First-principles data

We ran PBEsol on Cd<sub>2</sub>Si<sub>2</sub>P<sub>3</sub>Sb (C2, No. 5) and found that its ΔH<sub>f</sub> is -0.10 eV/atom. We ran LDA on In<sub>2</sub>ZnSnN<sub>4</sub> (Pm, No. 6) (remark: doubtful: it includes the strain energy of another functional's geometry) and found that its ΔH<sub>f</sub> is -0.30 eV/atom.